Ir(111) slab with a p(2×2) array of O adatoms in threefold fcc positions (¼ monolayer), surface O atom (bonded to 3 Ir, and to Al of the adsorbate; 0.1 Å above the adsorbate-free surface's top heavy atom) beside intact adsorbed AlCl3, at a coverage of 0.98/nm²; r2SCAN ΔSCF on r2SCAN+rVV10 geometries (remark: its lab check passed, but had no case like this); O 1s BE (vs. EF, one-point calibration to experiment) 530.55 eV
TS2 for H3PO4-assisted Si–O hydrolysis of SiF3-OSi(OH)3 (SiO2 cluster model) in water, 3 further explicit waters, etchant at 1 mol/L, associative path; at this point: Si-O forms; ωB97M-V/SMD//B3LYP-D4; bond order (Wiberg) of the Si–O linkage to the departing fragment 0.65; IAO partial charge of the central Si 2.03 e; IAO atomic charge on the departing O atom -1.03 e; Si-O Wiberg bond order (forming bond) 0.06
amorphous Si3N4 with 4.3 NH2 and 4.3 NH per 100 Å² of surface, reaction [C4H7O2]* + Ru(tmm)(CO)3 → [C4H7O2]Ru(tmm)(CO)2* + CO (Ru(tmm)(CO)3 = tricarbonyl(trimethylenemethane)ruthenium) at a full inhibitor layer of butanoic acid (bound by nPrCOOH + NH2* → C4H7O2* + NH3; 4.3 per nm²), less one molecule per cell,, 1.16 nm² surface unit cell; r2SCAN+rVV10 (remark: an unconfirmed saddle; one patch of a glass that a learned potential made; the slab has a lower form); Ru–O distance of the forming or breaking bond in the activated complex 2.79 Å; Ru–C distance of the forming or breaking bond in the activated complex 2.74 Å
2H-molybdenum disulfide [No. 194], interstitial Pd, Δμi = 0 for all elements, relative to the elemental phases; r2SCAN+rVV10 with HSE06 band edges (remark: a lower state may be missing; not checked against measurements); E_form (EF at midgap) 1.18 eV; most stable charge state with the Fermi level at midgap 0.00 e
reaction CH2CHC(O)CCHC* + O* → CHCHC(O)CCHC* + OH* on the Mo(110) surface; optB88-vdW//rev-vdW-DF2 (remark: the same calculation in rev-vdW-DF2 missed its lab check); E_act vs. separately adsorbed reactants 1.55 eV
hcp-Ru STGB (11-23)[1-100] with S solute, A = 0.83 nm² per solute; RPBE (remark: only its sign in r2SCAN was checked against measurements); Rice-Wang ΔW_sep per solute, no solute migration to a better surface site after cleavage (< 0 embrittling) -2.39 eV
InGaZnO4 (amorphous, quench rate = 3 K/ps), Zn atom (neighbours O at 1.94, 1.99 and 2.01 Å; H at 1.69 Å; nearest metal Zn at 2.88 Å; 1.69 Å from the defect) at interstitial H (charge -1; as H on metal; nearest metals Zn at 1.7 Å, Zn at 1.9 Å, In at 2.2 Å, Ga at 2.7 Å and Ga at 3.1 Å); HSE06 ΔSCF on r2SCAN geometries (remark: not checked against measurements; a learned potential made the glass; usually not the lowest form at this charge; includes a lasting rearrangement of the glass; without the cell's charged background, about 0.2 eV higher per unit of positive charge); ΔEB(Zn 2p) with respect to the pristine-film Zn average 0.11 eV
rutile tin dioxide, Mg substitutional on Sn, Δμi = 0 for all elements, relative to the elemental phases; rev-vdW-DF2 with HSE06 band edges (remark: not checked against measurements); E_form (EF at midgap) 1.46 eV; most stable charge state with the Fermi level at midgap -1 e
amorphous SiO2 of low density, one NH3 molecule, at one cell's bottleneck, in a ring of 8 Si and 8 O atoms, centred 2.74 Å from the nearest atom of the undisturbed glass, closest contact H to O 2.21 Å, at the transition state; r2SCAN+rVV10 (remark: the glass is a bond-switching model; the top is approximate, as no saddle converged); net Bader charge on the molecule 0.01 e; maximum intramolecular bond length d_max 1.017 Å; Δr_max of the host atoms 0.17 Å; E_strain (glass) 0.07 eV
WS2 (2H polytype, P63/mmc) containing 5.7×10²⁰ Nb atoms per cm³ on 3.12% of its W lattice sites, bulk layered structure, periodically repeated neutral impurities, r2SCAN+rVV10 lattice of the pure host, spin-orbit coupling not included; LAK on r2SCAN+rVV10 geometries (remark: not checked against measurements); energy of the conduction valley at 0.25 of the way from K to H relative to the band edge (undoped host) 0.163 eV; change on doping in the energy of the conduction valley at 0.25 of the way from K to H relative to the band edge 0.017 eV
reaction between adsorbed Al(N(CH3)2)2 and adsorbed CuCl that yields adsorbed Al(N(CH3)2)2Cl and an adsorbed Cu atom on the Al-terminated (001) surface of θ-CuAl2; harmonic transition-state theory on rev-vdW-DF2 (remark: this method missed its lab check on barriers; the surface itself rearranges; the barrier may be too low, as DFT didn't follow the whole path); log10 of the reverse reaction rate per site in s⁻¹ at unit coverages and 300 °C 5.4
Si segregated at the Σ5 (310)[001] symmetric tilt grain boundary in fcc Cu, A = 0.81 nm² per solute; DFT (r2SCAN) (remark: only its sign was checked against measurements); Rice-Wang ΔW_sep per solute, no solute migration to a better surface site after cleavage (< 0 embrittling) -0.01 eV; segregation-induced change in ideal work of fracture per unit area, solute staying at its as-cleaved site 0.00 J m-2
amorphous In-Ga-Zn oxide (In:Ga:Zn = 4:1:1), O atom (of a hydroxyl; neighbours Ga at 1.96 Å (which has 4 O), In at 2.28 Å (5 O), In at 2.35 Å (5 O); H at 0.972 Å; 0.97 Å from the defect) at interstitial H (charge +1; as a hydroxyl; nearest metals Ga at 2.4 Å, In at 2.7 Å, In at 2.7 Å, Ga at 2.9 Å and Ga at 3.1 Å), 1 eV broadening, energy scale calibrated to ZnO's measured peak; r2SCAN with half a core hole (remark: not checked against measurements; a learned potential made the glass); peak absorption cross section at the oxygen K edge (1st peak out of 3) 1.28 Mb; O K-edge absorption cross section at the 2nd of 3 peaks 1.41 Mb; peak absorption cross section σ_peak at the oxygen K edge (3rd peak out of 3) 0.44 Mb
MnP-type rhodium silicide, r2SCAN-optimized geometry with lattice parameters b < a < c; DFT (r2SCAN); specific Sharvin conductance, (001) plane 0.241 ×10¹⁵ S/m²; specific Sharvin conductance, (100) plane 0.118 ×10¹⁵ S/m²; specific Sharvin conductance, (010) plane 0.378 ×10¹⁵ S/m²; specific Sharvin conductance, (110) plane 0.334 ×10¹⁵ S/m²; specific Sharvin conductance, (101) plane 0.179 ×10¹⁵ S/m²; specific Sharvin conductance, (011) plane 0.360 ×10¹⁵ S/m²
an intermediate of the gas-phase ligand exchange NiCp2 + AlCl3 → NiCpCl + AlCpCl2, triplet, with both the old and the new bonds; PBE0-D3(BJ)//ωB97X-D3(BJ) (remark: not checked against measurements); relative enthalpy ΔH at 298 K (isolated reactants taken as zero) -68.6 kJ mol⁻¹
O on B's site beside a vacancy of N in free-standing monolayer h-BN; r2SCAN+rVV10 (remark: the electrons may not be bound; an unsure charge correction; such values missed their lab check); trap level Et − Ev (-/2-) 6.05 eV; Fermi-level position of the -1/-2 charge-state transition, with the vacuum level as zero 0.01 eV